{"compound": "diamond cubic silicon", "space_group": "Fd-3m, cubic", "system": "Cd_Si defect, charge 0, spin 1, about C3v symmetry, nucleus: Si with 4 Si at 2.35 to 2.36 Å, 3.71 Å from the atom with the most spin, mean of 3 alike", "method": "HSE06", "remark": "the ground state is unsure", "net spin on the atom (in its Voronoi cell) [electrons]": 0.023, "net s spin on the atom (in its PAW sphere) [electrons]": 0.001, "net p spin on the atom (in its PAW sphere) [electrons]": 0.010, "net d spin on the atom (in its PAW sphere) [electrons]": 0.001}